At the PW91 level, the InGa2PAs2 (11-20) surface (#156) (t_film = 6.1 Å) (remark: doubtful: it includes the strain energy of another functional's geometry) shows a surface energy of 0.5 J/m².

According to LAK, the rutile-type SiO2 (100) surface (t_film = 14.7 Å) (remark: doubtful: it includes the strain energy of another functional's geometry) has a surface energy of 1.3 J/m². As measured, SiO2 (phase not stated) has a mean surface energy of 0.287 J/m².

According to MACE-MPA-0 (machine-learned potential), the LuIn3 (111) surface (#221) (t_film = 7.7 Å) has a surface energy of 0.6 J/m².

At the PBE level, the antifluorite K2S (111) surface (t_film = 4.3 Å) shows a surface energy of 0.2 J/m².

According to PBEsol, the (100) surface of In3GaTe2Se2 (C2) (8.2 Å film) has a surface energy of 0.2 J/m².

According to PET-MAD-S 1.6 (machine-learned potential), the (110) surface of rock-salt CaSe (Fm-3m) (12.5 Å film) has a surface energy of 0.9 J/m².

At the PET-OMAD-S (machine-learned potential) level, the zinc-blende HgSe (110) surface (t_film = 8.7 Å) shows a surface energy of 0.2 J/m².

According to LDA, the NiAl2 (10-10) surface (#164) (t_film = 12.0 Å) has a surface energy of 1.4 J/m².